| Crystal | Space group | Case | Theory | Remark | g(E_F), electronic density of states per atom at the Fermi level [states/(eV atom)] | Excess energy per atom over the defect-free crystal [eV atom⁻¹] |
|---|---|---|---|---|---|---|
| intermetallic Al₂Ti | #65 | site-exchange disorder, degree of long-range order η = -0.01, 1 for perfect order, 0 for a random alloy | r²SCAN on PBEsol geometries | run without spin, though such a defect may be magnetic | 0.68 | 0.229 |